Calculated properties

We ran a constant relaxation time in r2SCAN on Au3Lu3Sb4 in I-43d (temperature: 600, doping: 19) and found that its Seebeck coefficient at 600 K and an electron concentration of 10¹⁹ cm⁻³ in the constant relaxation time approximation is -384 μV K⁻¹ and its S (p = 10¹⁹ cm⁻³, T = 600 K, constant τ) is 531 μV K⁻¹. When InScSe2 in R-3m (temperature: 600, bands: hse06, doping: 19) is calculated with Boltzmann transport at a constant relaxation time (r2SCAN's bands fitted to HSE06's, with spin-orbit coupling), the Seebeck coefficient at 600 K and an electron concentration of 10¹⁹ cm⁻³ in the constant relaxation time approximation is -443 μV K⁻¹, the electron conductivity effective mass at 600 K and a carrier concentration of 10¹⁹ cm⁻³ is 0.73 m_e, the Fermi surface complexity factor at an electron concentration of 10¹⁹ cm⁻³ and 600 K is 3.5, the peak thermoelectric power factor (PF) for electrons at 600 K with a constant relaxation time of 10 fs is 45.2 μW/(cm K²), the peak thermoelectric power factor (PF) for electrons along the most favorable axis at 600 K with a constant relaxation time of 10 fs is 64.5 μW/(cm K²) and the best-to-worst-axis S²σ ratio at 600 K, at the electron concentration that maximises the best-axis S²σ is 6.0.